Calculated properties

Within HSE06, YInSe2 (R3m) is found to have an average electron effective mass of 0.46 m0.

H₂SeSr₂ (C2/m) was studied in BEEF-vdW (remark: doubtful), where its harmonic mean of the directional hole effective masses equals 0.975 m0.

Within HLE17, a (100) slab of FH₅Rb₂Si (I4mm) (5.7 Å film) is found to have a calculated E_g of 4.19 eV.

Within PBEsol, Al₅CuMn₄ (P4/mmm) is found to have a DOS within ~0.2 eV of E_F of 0.497 states/eV per atom, a spin polarization near the Fermi level of -31.87 %, an isotropic shear modulus μ (Hill approximation) of 82.88 GPa, a Young's modulus (Voigt–Reuss–Hill average) of 208.4 GPa, an elastic constant C11 of 287.6 GPa and an elastic constant C12 of 62.15 GPa.

Within PBEsol, a neutral Co-on-Hf antisite in HfCoSn (P-62c) (36-atom cell, from the pure elements) is found to have an E_f of 2.87 eV.

Within RS-DDH, a neutral Sb-on-Sc antisite in ScZn2SbO6 (R3) (40-atom cell) is found to have a calculated largest E_g near the Fermi energy of 3.338 eV and a calculated energy of the lowest unoccupied state relative to the highest occupied state of 3.338 eV.

Neutral V_O (2-fold site) in Ca₂LiO₆Re (C2/m) (40-atom cell) was studied in optB86b-vdW (remark: doubtful: the moment doesn't fit the electron count, so bands are partly filled on this k-mesh), where its total magnetization of the cell equals 1.117 μ_B and its largest local spin magnetic moment μ_spin equals 0.556 μ_B.

Within optB88-vdW, a (100) slab of ordered In₀.₂Ga₀.₈As₀.₈Sb₀.₂ (Imm2) (8.3 Å film) is found to have a VBM depth below vacuum of 4.79 eV.

Within HSEsol+SOC, O₆SrTa₂ (P-31m) is found to have a calculated E_g of 5.99 eV. Experimentally, O6SrTa2 (orthorhombic, Pnma) has a band gap of 4.4 eV.

A (100) slab of GeS₂ (Fdd2) (6.4 Å film) was studied in HSE06, where its calculated E_g equals 2.32 eV. In the lab, bulk GeS2 (phase not stated) shows a band gap of 3.4 eV.

CrS2 (R3m) was studied in LDA, where its harmonic mean of the directional hole effective masses equals 1.515 m0.

Within QSGW, HfO₈SnZr₂ (P-42m) is found to have a calculated E_g of 6.45 eV.

Neutral V_Zn in Cd₂Te₃Zn (P1) (36-atom cell, from the pure elements) was studied in HSE06 (remark: doubtful: it includes the strain energy of another functional's geometry), where its E_f equals 3.31 eV.

A (100) slab of BaBiF₂Sr (I4mm) (8.2 Å film) was studied in SevenNet-0 (machine-learned potential), where its surface energy equals 0.40 J/m².

Cr substituting for Pb in α-PbO (P4/nmm) (1 in 16) was studied in LDA, where its total magnetization of the cell equals 4 μ_B.

Within r2SCAN, the (11-20) surface of kotulskite (PdTe) (P63/mmc) (12.5 Å film) is found to have a mean NN distance of 2.726 angstrom, a slab thickness d between the centres of the outermost atoms of 10.44 angstrom and a min. internuclear distance of 2.663 angstrom.